{"compound": "BiSbTe3", "space_group": "P21/m", "system": "sheet, 1 layer", "method": "r2SCAN+D3(BJ)", "cleavage energy [J/m2]": 0.3}